DFT-r2SCAN run on cesium indium iodide (CsInI2) (space group C2/c) finished: calculated density = 4.007 g cm⁻³, average nearest-neighbor distance = 3.366 Å, unit-cell parameter a = 10.94 Å, b lattice parameter = 10.43 Å, c-axis lattice parameter = 8.751 Å, conventional unit cell angle β = 123.6 deg
DFT-PBEsol run on diamond-structure elemental lead (space group Fd-3m) finished: DOS within ~0.4 eV of E_F = 0.299 states/eV per atom, largest normal-mode wavenumber at the simulation cell's Brillouin-zone center = 113.6 cm⁻¹
PET-MAD-S 1.6 (machine-learned potential) run on LiZrCu4 (space group F-43m) finished: mean atomic volume = 13.7 Å^3/atom
PET-MAD-S 1.6 (machine-learned potential) run on intermetallic Rh2In2Sn (space group P-3m1) finished: mean atomic volume = 19.2 Å^3/atom
DFT-r2SCAN run on ordered Mg0.2Cd0.8O (space group I-4), -1.5% uniaxial deformation along [001] finished: mean atomic volume = 15.2 Å^3/atom
DFT (LDA) run on ordered Zr2.5Ti0.5Si2 (space group P4/m) finished: mean atomic volume = 17.4 Å^3/atom
DFT-r2SCAN run on potassium scandium cadmium fluoride (KScCdF6) (space group P312) finished: electron effective mass = 0.71 mₑ
DFT-r2SCAN run on Heusler FeCo2Ge (space group Fm-3m), +0.8% uniaxial strain along [111] finished: mean atomic volume = 11.6 Å^3/atom
evGW0@r²SCAN run on CdGaSbTe (space group R3m) finished: calculated band-gap energy = 0.83 eV
DFT-PBEsol run on Au2SnSb (space group R3m) finished: lowest zone-centre optic mode frequency (negative when imaginary) = 66.50 cm⁻¹
WC run on Ga2Ge2O7 (space group C2/m) (remark: doubtful: it includes the strain energy of another functional's geometry) finished: heat of formation = -1.71 eV/atom
LAK run on barium copper tin germanide (BaCuSn2Ge) (space group I4mm) (remark: doubtful: it includes the strain energy of another functional's geometry) finished: ΔH_mix relative to BaCuSn3 (I4mm) and BaCuGe3 (I4mm) = 12.25 meV atom⁻¹
MACE-MPA-0 (machine-learned potential) run on strontium titanium antimonide (SrTiSb) (space group I4/mmm), biaxial ε_∥ = -0.5%, (110) plane finished: mean atomic volume = 27.4 Å^3/atom
WC run on rock-salt SrO (space group Fm-3m), +2.4% shear strain between [001] and [110] finished: strain energy per atom = 1.653 meV atom⁻¹, shear stress τ = 1.316 GPa
DFT-r2SCAN run on K6Au2SeS3 (space group R3) finished: electron effective mass = 0.50 mₑ
DFT-HSE06 run on Mo5Ru3 (space group P4/mmm) finished: calculated band-gap energy = 0.00 eV
DFT-r2SCAN run on Cd7S4Te3 (space group Imm2) finished: mean atomic volume = 29.2 Å^3/atom
HSEsol run on ruthenium copper bismuth oxide (RuCuBi2O6) (space group R3) (remark: not the ground state) finished: magnetic moment per atom = 0.30 μ_B/atom
DFT-r2SCAN run on Na2LuScSeS3 (space group Pm) finished: mean Lu-site bond distance (CN = 6) = 2.697 Å
DFT (LDA) run on tantalum vanadium nitride (Ta4VN5) (space group P-6m2) finished: mean atomic volume = 10.1 Å^3/atom
r²SCAN+D3(BJ) run on AuC4N3 (space group Ima2) (remark: doubtful: it relaxed to a cell whose proportions differ from the given one's by over 8%) finished: directional harmonic mean hole mass ⟨1/m_h*⟩⁻¹ = 1.631 mₑ
DFT (LDA) run on Pb3ZnSTe2Se (space group Pm) finished: mean atomic volume = 28.3 Å^3/atom
PET-OMat-S+D3(BJ) (machine-learned potential) run on Zn4SSe2Te (space group Amm2) finished: heat of formation = -0.60 eV/atom
DFT (LDA) run on intermetallic Mg3Pd4In2 (space group P-3m1) finished: DOS within ~0.2 eV of E_F = 0.349 states/eV per atom